Simulation summary

## chalcopyrite copper gallium diselenide
LDA results
remark: without LO-TO splitting
ω_max(Γ): 252 cm-1
observed: highest zone-centre phonon = 273 cm⁻¹ (chalcopyrite, single crystal, E mode, Raman)

## In4NP2Bi (#156)
PBEsol results
remark: without LO-TO splitting
ω_max(Γ): 506 cm-1